Calculated properties

We ran ωB97X-D3(BJ) on gaseous SiO(OH)⁺ (singlet, cation of: hydroxooxosilicon) and found that its shortest center-to-ligand Si-O distance is 1.488 angstrom, its maximum centre-to-ligand Si–O distance is 1.533 angstrom and its ∠O–Si–O is 176 degrees.